Simulation summary

Q: What does r2SCAN with semicore states give for an O atom (bonded to 2 Ga and 2 Zn at 1.87 to 2.36 Å) in a-InGaZnO4 (melt-quench model no. 5, without defects) (remark: such values missed their lab check; a learned potential made the glass)?
A: The ¹⁷O quadrupole coupling C_Q (eQV_zz/h) is -3.54 MHz.